First-principles data

With r2SCAN, we obtain for neutral V_Sr in tetragonal Ag11Sr [I41/amd, no. 141] (strontium-rich environment) a formation enthalpy of 3.3 eV. Calculations on Sc10In3Te3 [P-62m] with PBEsol yield a calculated VBM–CBM gap of 0.0 eV. With a search for hops corrected in HSE06 (with a learned potential, which alone relaxed some or all structures), we obtain for hexagonal perovskite barium nickelate a HSE06-calculated migration energy Em of Cu_i along the easiest route of 0.917 eV. With r2SCAN+rVV10, we obtain for tetragonal Cu3AsTe4 (211) [I-42m, no. 121] a surface energy σ of 0.5 J/m2. Calculations on orthorhombic Ni3LaGe2 (211) [Imma, no. 74] (spin-restricted) with r2SCAN yield an E_vac − EF of 3.8 eV. With PBEsol, we obtain for rhombohedral Hf3Sc5N8 [R-3m, no. 166] a theoretical density of 8.08 g/cm³, a ΔE vs. competing phases of -6 meV per atom and a DOS at the Fermi level of 0.20 per eV per atom. With r2SCAN, we obtain for cubic antiperovskite BiSr3N an elastic shear modulus of 40 GPa and a Young's modulus E of 94 GPa. With HSE06+D3, we obtain for orthorhombic SmAsTe [Pnma, no. 62] (remark: 4f levels left out) a calculated VBM–CBM gap of 0.4 eV.